Formula  Space group  Case  Theory  IP [eV]
monoclinic Gd2O3  -  (20-1)-oriented surface  DFT-r2SCAN  6.09
Sn2PbS5  Pnma, No. 62  (001)-oriented surface  r2SCAN+rVV10  5.01